* SrLaO(100) surface in C2/m, Sr termination above Sr and 2 La: r2SCAN+rVV10 E<sub>vac</sub> − E<sub>F</sub> 2.86 eV
* CaCuAuSi2 in I-4m2, (101) surface, ending in half a plane of Ca over Cu: r²SCAN E<sub>vac</sub> − E<sub>F</sub> 2.72 eV
* skutterudite RhP<sub>3</sub>(110) surface, 2 P termination above 2 Rh: r²SCAN E<sub>vac</sub> − E<sub>F</sub> 4.88 eV
* Fe8N in I4/mmm, (110) surface, ending in Fe4N over 4 Fe: r²SCAN E<sub>vac</sub> − E<sub>F</sub> 4.68 eV
* SrPd<sub>2</sub>Si<sub>2</sub>(103) surface in I4/mmm, Pd termination above Si: r²SCAN E<sub>vac</sub> − E<sub>F</sub> 3.48 eV
* ZrTeSeS(001) surface in P2<sub>1</sub>/m, Te termination above Se: r2SCAN+rVV10 E<sub>vac</sub> − E<sub>F</sub> 5.01 eV
* Fe2P-type Mn<sub>2</sub>P(0001) surface in P-62m, Mn<sub>3</sub>P<sub>2</sub> termination above Mn<sub>3</sub>P: r²SCAN E<sub>vac</sub> − E<sub>F</sub> 4.44 eV
* heazlewoodite-type Ni<sub>3</sub>Se<sub>2</sub>(01-12) surface, a half layer of Ni termination above Ni and Se: r²SCAN E<sub>vac</sub> − E<sub>F</sub> 4.91 eV
* Fe3Ir in Fm-3m, (111) surface, ending in half a plane of Fe over Fe and Ir: r²SCAN E<sub>vac</sub> − E<sub>F</sub> 3.99 eV
* Ag<sub>4</sub>OF<sub>2</sub>(001) surface in C2/m, a half layer of O termination above Ag: r²SCAN E<sub>vac</sub> − E<sub>F</sub> 5.53 eV
* FeB-type YPt(100) surface, Y termination above Pt: r²SCAN E<sub>vac</sub> − E<sub>F</sub> 2.47 eV
* Pt<sub>3</sub>Al(100) surface in Pm-3m, 2 Pt termination above PtAl: r²SCAN E<sub>vac</sub> − E<sub>F</sub> 5.28 eV
* Fe<sub>8</sub>Pt(310) surface in I4/mmm, 3 Fe termination above Fe<sub>2</sub>Pt: r²SCAN E<sub>vac</sub> − E<sub>F</sub> 4.08 eV
* V7Al45 in C2/m, (100) surface, ending in 2 Al over Al: r²SCAN E<sub>vac</sub> − E<sub>F</sub> 4.53 eV
* La<sub>3</sub>AlO(111) surface in Pm-3m, La<sub>3</sub>Al termination above O: r2SCAN+rVV10 E<sub>vac</sub> − E<sub>F</sub> 3.12 eV
* Y<sub>5</sub>Sb<sub>4</sub>S(100) surface in I4/m, YS termination above YSb: r2SCAN+rVV10 E<sub>vac</sub> − E<sub>F</sub> 2.78 eV
* Ba<sub>6</sub>Bi<sub>3</sub>O(010) surface in Cmc2<sub>1</sub>, 2 Ba termination above Ba and 2 Bi: r2SCAN+rVV10 E<sub>vac</sub> − E<sub>F</sub> 2.08 eV
* Ba<sub>4</sub>SrAu<sub>3</sub>(100) surface in Cc, Sr termination above Au: r²SCAN E<sub>vac</sub> − E<sub>F</sub> 2.50 eV
* AuCu3-type YPd<sub>3</sub>(111) surface, YPd<sub>3</sub> termination above YPd<sub>3</sub>: r²SCAN E<sub>vac</sub> − E<sub>F</sub> 4.00 eV
* YRh2 in Fd-3m, (111) surface, ending in Y over 3 Rh: r²SCAN E<sub>vac</sub> − E<sub>F</sub> 2.28 eV
* Ca<sub>3</sub>Au<sub>4</sub>(11-20) surface in R-3, a half layer of Au termination above Ca: r²SCAN E<sub>vac</sub> − E<sub>F</sub> 3.40 eV
* Mg<sub>3</sub>Ti<sub>2</sub>Al<sub>18</sub>(111) surface in Fd-3m, Mg termination above 3 Al: r²SCAN E<sub>vac</sub> − E<sub>F</sub> 4.23 eV
* CaAu<sub>3</sub>Ga(110) surface in Pa-3, a half layer of Ca<sub>2</sub>Ga<sub>2</sub> termination above Au: r²SCAN E<sub>vac</sub> − E<sub>F</sub> 3.52 eV
* anduoite (RuAs<sub>2</sub>), (101) surface, As termination above Ru: r²SCAN E<sub>vac</sub> − E<sub>F</sub> 4.85 eV